At the r²SCAN+rVV10 level, the ligand transfer F* + GaCl3 → Cl* + GaFCl2, which hands Cl to a top La atom (originally bonded to 9 F) on LaF3(0001) facet (1.33 nm² slab cell) shows a length of the new Cl-La bond in the product of 3.11 Å.